{"compound": "In2Sb2PAs3", "space_group": "No. 25", "method": "SevenNet-l3i5 (machine-learned potential)", "energy of formation [eV per atom]": 0.0}
{"compound": "GeSi5", "space_group": "No. 12", "method": "LDA", "energy of formation [eV per atom]": 0.0}
{"compound": "Sr3PbF8", "space_group": "No. 65", "method": "PW91", "remark": "doubtful: it includes the strain energy of another functional's geometry", "energy of formation [eV per atom]": -3.6}
{"compound": "Sr2TiNbO6", "space_group": "P4/mmm", "method": "PBEsol", "energy of formation [eV per atom]": -3.1}
{"compound": "VMoN2", "space_group": "No. 123", "method": "WC", "remark": "doubtful: it includes the strain energy of another functional's geometry", "energy of formation [eV per atom]": -0.6}
{"compound": "Na2TaNbO6", "space_group": "No. 148", "method": "r2SCAN", "remark": "doubtful: it includes the strain energy of another functional's geometry", "energy of formation [eV per atom]": -2.9}
{"compound": "Sn3STe2", "space_group": "No. 139", "method": "LDA", "energy of formation [eV per atom]": -0.3}
{"compound": "Mn2FeCo", "space_group": "Pmmm", "method": "PBE", "remark": "doubtful: it includes the strain energy of another functional's geometry", "energy of formation [eV per atom]": 0.1}